Ga2CS [P-4m2, No. 115] by HSE06 → calculated band gap 1.10 eV
CrB-type ScSi [Cmcm] by HSEsol → calculated band gap 0.00 eV; vs observed: band gap 0 eV (metallic, no gap)
MgP2O6 [P-31m], on the lattice of MgAs2O6 by rSCAN → calculated band gap 4.47 eV
Ga2CuPSe2 [I-4m2, No. 119] by HISS → calculated band gap 1.75 eV
PdHfSb [P-62m, No. 189] by r2SCAN → calculated band gap 0.00 eV
C2Cl4N3P [Cmcm, No. 63], under 1 GPa pressure by HSE06+D3 → calculated band gap 4.83 eV
NaBaZnSb [F-43m], on the lattice of NaBaHgSb by HSE06 → calculated band gap 1.07 eV
TiV4C5 [R-3m, No. 166], under 1.5 GPa pressure by HSE06 → calculated band gap 0.00 eV